Simulation summary

an interface-adjacent O vacancy for o-HfO₂(100) on a-Al₂O₃ (distance to interface 2 = 1.9 Å, in a-Al₂O₃, Al coordination number 3) was studied in HISS (remark: one site in one model; shallow levels aren't counted; a lower structure may be missing), where its preferred charge state with EF at the top of the valence band of orthorhombic HfO₂ equals 2 e and its preferred charge state with EF at the bottom of the conduction band of orthorhombic HfO₂ equals 0.00 e. interstitial O near the interface of orthorhombic HfO2(100) on amorphous SiO2 (0.5 Å into the amorphous SiO2 from interface 1, bonded to 1 Hf + 1 O at charge +1, bonded to 1 Hf + 1 Si at charge -2) was studied in TASK (remark: one site in one model; shallow levels aren't counted), where its preferred charge state with EF at the top of the valence band of orthorhombic HfO₂ equals 1 e and its preferred charge state with EF at the bottom of the conduction band of orthorhombic HfO₂ equals -2 e.